First-principles data

Mg5MnS6 (space group C2/m) by SCAN+rVV10 => largest local spin magnetic moment μ_spin 4.436 μ_B
Mg3Tl4Al2 (space group C2/m) by r²SCAN => average DOS within approximately ±0.4 eV of the Fermi level 0.369 states/eV per atom
Sc5Al3N8 (space group Pmmm), C substituting for N (site 5 of 5), 3.12% C by HSE => calculated largest Eg near the Fermi energy 1.117 eV, calculated energy gap between occupied and unoccupied states 0.000 eV
monoclinic Li3AlGa2O6 (space group Cm, monoclinic), neutral point defect V_O (site 3 of 4), 36-atom cell by r²SCAN => calculated largest Eg near the Fermi energy 2.062 eV, calculated energy gap between occupied and unoccupied states 2.062 eV
orthorhombic TiCoPtCu (space group Pmmm, orthorhombic), point defect Zn_Pt, 1 in 8 by GGA-PBEsol => average DOS within approximately ±0.4 eV of the Fermi level 0.626 states/eV per atom
monoclinic Sr2ZnGa2 (space group C2/m, monoclinic), neutral point defect Zn_Ga (4-fold site), 30-atom cell by HISS => average DOS within approximately ±0.4 eV of the Fermi level 0.472 states/eV per atom
trigonal Lu2SnCl2 (space group P-3m1, trigonal) by r²SCAN+D3(BJ) => calculated band gap Eg 0.00 eV
hexagonal CsGdS2 (space group P6_3/mmc, hexagonal), point defect P_S, 1 in 16 by GGA-PBEsol (remark: doubtful: the k-mesh, or the interpolation on it, may be too coarse) => average of the 3 shortest interatomic distances from the doping site 2.817 Å
MgLa2Si2 (space group P4/mbm), Ba substituting for La, 1 in 12 by r²SCAN (remark: doubtful: it includes the strain energy of another functional's geometry) => ΔE_sub 1.33 eV
orthorhombic potassium metaplumbate (space group Cmc2_1, orthorhombic), point defect Bi_Pb, 1 in 6 by HSE => calculated largest Eg near the Fermi energy 1.477 eV, calculated energy gap between occupied and unoccupied states 0.858 eV, total spin magnetic moment of the cell 1 μ_B, largest local spin magnetic moment μ_spin 0.205 μ_B
Hf3TaSe8, neutral point defect V_Se (site 4 of 4) in a sheet, 36-atom cell by r²SCAN => average DOS within approximately ±0.4 eV of the Fermi level 0.264 states/eV per atom
rhombohedral ZnMoF6(11-20) (space group R-3, rhombohedral), 13.0 Å film by HSE => calculated band gap Eg 1.36 eV